Calculated properties

| Formula | Case | Theory | Result |
|---|---|---|---|
| the third intermediate in the aqueous cleavage of the Si-N bond of Si(NHSiH3)(NH2)2-NH2 (a cluster model of silicon nitride) by water (helped by NH3) | 3 further explicit waters, etchant at 1 mol/L, associative path; at this point: adduct | B3LYP-D4/C-PCM | Si–N(leaving group) distance 2.120 angstrom; interatomic distance between Si and O in the new bond 1.732 angstrom; bond angle between the newly attached and departing groups 177 degrees |
| the third intermediate in the aqueous cleavage of the Si-N bond of Si(NH2)F2-NHSiH3 (a cluster model of silicon nitride) by H2PO4⁻ | 3 further explicit waters, etchant at 1 mol/L, associative path; at this point: adduct | B3LYP-D4/C-PCM | Si–N(leaving group) distance 1.939 angstrom |
| first intermediate in the aqueous cleavage of the Si-N bond of Si(NHSiH3)(NH2)2-NH2 (a cluster model of silicon nitride) by HO2⁻ (keeping its O-O bond) | 3 further explicit waters, etchant at 1 mol/L, associative path; at this point: adduct | B3LYP-D4/C-PCM | Si–N(leaving group) distance 1.839 angstrom; interatomic distance between Si and O in the new bond 1.923 angstrom; bond angle between the newly attached and departing groups 174 degrees |
| transition state 2 of the aqueous-phase SiF3-N(CH3)SiH3 + H3PO4 reaction (Si–N scission, cluster model of SiCN) | 3 further explicit waters, etchant at 1 mol/L, associative path; at this point: H transfer | B3LYP-D4/C-PCM | Si–N(leaving group) distance 1.799 angstrom; modulus of the imaginary frequency ωi 987 cm⁻¹ |
| third transition state for cleavage of the Si–N bond in the SiCN cluster model SiF3-N(CH3)SiH3 by OH⁻ in aqueous solution | 3 further explicit waters, etchant at 1 mol/L, associative path; at this point: H transfer | B3LYP-D4/C-PCM | Si–N(leaving group) distance 2.026 angstrom; modulus of the imaginary frequency ωi 252 cm⁻¹ |
| the first intermediate in the aqueous cleavage of the Si-N bond of SiF2-NH in the ring SiF2NH(SiH2NH) (a cluster model of silicon nitride) by HF2⁻ | 3 further explicit waters, etchant at 1 mol/L, associative path; at this point: adduct | B3LYP-D4/C-PCM | Si–N(leaving group) distance 1.864 angstrom |
| silicon nitride cluster model SiF3-NHSiF3 in the second intermediate state of its Si–N bond-breaking reaction with HF in water | 3 further explicit waters, etchant at 1 mol/L, associative path; at this point: adduct | B3LYP-D4/C-PCM | Si–N(leaving group) distance 1.793 angstrom; interatomic distance between Si and O in the new bond 1.996 angstrom; bond angle between the newly attached and departing groups 88 degrees |
| third transition state for Si–N bond breaking in aqueous silicon nitride etching by H2O with the aid of H3PO4 (cluster model SiF3-NHSi(OH)3) | 3 further explicit waters, etchant at 1 mol/L, associative path; at this point: Si-O forms | B3LYP-D4/C-PCM | Si–N(leaving group) distance 1.921 angstrom; modulus of the imaginary frequency ωi 77 cm⁻¹; bond-forming Si–O distance 3.035 angstrom; angle θ between the incipient bond and the bond to the leaving group (LG) 69 degrees |